{"formula": "•Si≡N3 defect near the Si3N4/GaN(1-100) interface", "case": "5.0 Å into the amorphous Si3N4 from interface 2, Fermi level at the VBM of GaN, against H2 molecules", "xc": "r2SCAN", "remark": "one site in one model; not checked against measurements", "formation energy relative to the H-passivated site (q = +1) [eV]": -1.45, "formation energy relative to the H-passivated site (q = 0) [eV]": 1.43, "formation energy relative to the H-passivated site (q = -1) [eV]": 4.41}
{"formula": "Ag", "sg": "Fm-3m", "case": "Ru migration by the vacancy mechanism, on Ag's site, paired with a vacancy of Ag", "xc": "RPBE on r2SCAN geometries", "remark": "the same calculation in r2SCAN missed its lab check on differences between solutes", "intrinsic diffusion activation energy (equilibrium vacancies) [eV]": 1.72, "Ea for diffusion at constant cv [eV]": 1.09}
{"formula": "2H-aluminum nitride", "case": "hafnium dopant on an aluminum site next to a titanium dopant on an aluminum site, charge 0, spin 1, about C1 symmetry, nucleus: Al with 4 N at 1.87 to 1.90 Å, 5.32 Å from the atom with the most spin", "xc": "DD-PBE0 on HSE06 geometries", "²⁷Al quadrupolar coupling constant [MHz]": -2.98, "Voronoi spin population of the atom [electrons]": 0.005}
{"formula": "trigonal Al3Pd2", "sg": "P-3m1", "case": "isolated [2-1-10] wire in vacuum, 1.2 nm in diameter,, 30 atoms per unit cell, composition Al18Pd12, T = 300 K, transport along the wire axis", "xc": "PBEsol on rescaled r2SCAN geometries", "remark": "not checked against measurements", "ballistic conductance Gb [G₀]": 6.43, "ballistic conductance per unit cross-sectional area [×10¹⁵ S/m²]": 0.443, "ballistic conductance per unit area normalised by its bulk value": 0.794, "ratio of electrical conductivity to that of the bulk for a common constant relaxation time": 0.490}
{"formula": "amorphous In-Ga-Zn-O (In:Ga:Zn = 1:4:1)", "case": "O atom (bonded to 2 Ga and 1 Zn; 2.84 Å from the defect) at interstitial H (charge -1; as a hydroxyl; nearest metals Ga at 2.5 Å, Ga at 2.7 Å, In at 2.7 Å, In at 2.7 Å and Zn at 2.8 Å)", "xc": "HSE06 on r2SCAN geometries", "remark": "such values missed their lab check; a learned potential made the glass; metals trap two of the electrons, and in HSE06 such forms are almost never as stable as charge +1; includes a lasting rearrangement of the glass", "¹⁷O QCC (C_Q) [MHz]": 6.23}
{"formula": "extra Be atom in OSG (SiCOH) in which one quarter of the bridges are CH2", "case": "charge q = +1, EF − E_VBM = Eg/2, mean of the per-cell minimum-energy sites", "xc": "DD-PBE0 on r2SCAN geometries", "remark": "not checked against measurements; the glass is a bond-switching model", "solution energy referenced to the isolated Be atom [eV]": -1.86}
{"formula": "tetragonal barium titanate", "sg": "P4mm", "case": "bismuth dopant on a barium site, Δμi = 0 for all elements, relative to the elemental phases", "xc": "HSE06", "remark": "the perfect host is probably unstable at 0 K; not checked against measurements", "E_form (EF at midgap) [eV]": 3.71, "ground-state defect charge for EF − EV = Eg/2 [e]": 1, "formation energy at the VBM for charge state +1 [eV]": 2.04}
{"formula": "4H-silicon carbide", "sg": "P6_3mc", "case": "vanadium dopant on a silicon site next to interstitial hydrogen, 4H polytype, charge -1, spin 1/2, on the hexagonal site of Si, about Cs symmetry, nucleus: Si with 4 C at 1.85 to 1.89 Å, 3.09 Å from the atom with the most spin, mean of 2 alike", "xc": "PBEsol on HSE06 geometries", "remark": "a mean over unlike nuclei or directions; the isotropic part lacks core polarization", "Fermi-contact hyperfine coupling a for silicon-29 [MHz]": -19.4, "b(²⁹Si) (A∥ = a + 2b) [MHz]": -1.12}
{"formula": "adsorbed Zr monomer at a type-B step (triangular microfacet) on Rh(111)", "xc": "PBEsol", "dNN(Rh) at the step foot [Å]": 2.53, "Bader charge at the step's foot [e]": 1.40, "absolute value of the Hirshfeld magnetic moment at the step's foot [Bohr magnetons]": 0.00}
{"formula": "wurtzite GaN", "sg": "P63mc", "case": "Ag on Ga's site, charge +1, spin 3/2, about C3v symmetry, nucleus: Ga with 4 N at 1.94 to 1.95 Å, 3.23 Å from the atom with the most spin, mean of 3 alike", "xc": "HSE06", "remark": "the isotropic part lacks core polarization", "smallest-magnitude principal value of the ⁶⁹Ga hyperfine tensor [MHz]": -21.1, "⁶⁹Ga principal hyperfine coupling constant (second largest in magnitude) [MHz]": -22.5, "gallium-69 hyperfine parameter along the principal axis of strongest coupling [MHz]": -23.5}
{"formula": "tetragonal ordered Mg0.5Zn0.5Se", "sg": "P-4m2", "case": "iron dopant on a zinc site, atomically ordered alloy", "xc": "DD-RSH-CAM", "remark": "this method missed its lab check", "maximum stable charge state [e]": 1, "lowest charge state that is stable [e]": 0.00}
{"formula": "cubic yttrium oxide", "case": "fluorine dopant on an oxygen site next to a zirconium dopant on an yttrium site, charge +1, spin 1/2, on the Y site with 6 O at a mean 2.28 Å, about C1 symmetry, nucleus: O with 4 Y at 2.24 to 2.31 Å, 4.19 Å from the atom with the most spin", "xc": "PBEsol on HSE06 geometries", "¹⁷O isotropic hyperfine coupling constant [MHz]": -8.04, "¹⁷O dipolar hyperfine coupling T (A∥ = a_iso + 2T) [MHz]": -2.70, "¹⁷O quadrupole coupling constant [MHz]": -0.81, "Voronoi spin population of the atom [electrons]": 0.046}
{"formula": "outward H diffusion at the C49-TiSi2(021) surface with Si termination", "case": "axes a < c < b, the most weakly bound atom of an adsorbed layer of 9.8 H atoms/nm² (8 per cell), with the others left on the surface, from its most stable site 2.37 to 4.73 Å deep to that up to 2.37 Å deep", "xc": "rev-vdW-DF2", "remark": "not checked against measurements; the real surface would probably be partly covered by its own adatoms; metastable, as a structure with another adatom moved lies lower; a lower minimum on the inner side makes the barrier from there higher; the saddle leads to a state with another adatom moved", "effective barrier for the overall process, ZPE not included [eV]": 0.05, "ZPE correction to the activation energy [eV]": -0.05, "frequency factor at 300 °C [s⁻¹]": 1.1e+13}
{"formula": "cubic beryllium telluride (BeTe)", "sg": "F-43m", "case": "under uniaxial tension along [111], all other stress components relaxed", "xc": "r2SCAN", "volumetric strain at a tensile strain of 15% [%]": 12.0}
{"formula": "(CH3)3CNH2 on Ru(0001) with 2.0 preadsorbed CH2CHCHCH2 per nm²", "case": "supercell area of 1.02 nm²", "xc": "r2SCAN+rVV10//rev-vdW-DF2", "remark": "the same calculation in rev-vdW-DF2 missed its lab check on clean surfaces", "adsorbate binding energy (negative = attractive) [eV]": -1.17, "change in adsorption energy relative to the clean surface (positive = weaker binding) [eV]": 0.48}
{"formula": "cubic AlSc", "sg": "Pm-3m", "case": "substrate-free layer, 1.43 nm thick, parallel to the (110) plane, 6-layer slab at 300 K, current in the [001] direction", "xc": "RPBE on rescaled r2SCAN geometries", "remark": "not checked against measurements", "Sharvin conductance per unit width [G₀/nm]": 6.85, "ballistic conductance per unit cross-sectional area [×10¹⁵ S/m²]": 0.367, "ballistic conductance per unit area normalised by its bulk value": 0.966, "ratio of electrical conductivity to that of the bulk for a common constant relaxation time": 0.890}